DFT results

Calculations on thenardite (Na2SO4) in No. 70 (biaxially strained by +1.5% in the (001) plane) with HSE06@PBE yield a computed min. direct gap of 7.054 eV. With BLYP+D3, we obtain for rock-salt MgS in Fm-3m (+3% biaxial strain in the (001) plane) a computed min. direct gap of 3.292 eV. Calculations on Ga2 K1 Na1 Te4 in No. 97 (uniaxial ε_[110] = +2%, ε⊥ = 0) with HSE06 yield a computed min. direct gap of 1.359 eV. Calculations on Ir1 S4 Ta1 in No. 31 (+1.6% biaxial strain in (001), no Poisson relaxation) with PBE+D3(BJ) yield a computed min. direct gap of 0.366 eV. With LDA, we obtain for AlSi2TaO8 in I-4m2 a computed min. direct gap of 4.382 eV. Calculations on Li2 Nb1 O6 Ta1 in No. 15 with HSE06@PBE yield a computed min. direct gap of 5.895 eV. With LDA, we obtain for Br3 Cs1 Sr1 in No. 62 a computed min. direct gap of 4.155 eV. Calculations on Br1 Hg1 P1 Sr1 in No. 25 (uniaxial ε_[010] = +2%, ε⊥ = 0) with HSE06@PBE yield a computed min. direct gap of 1.473 eV.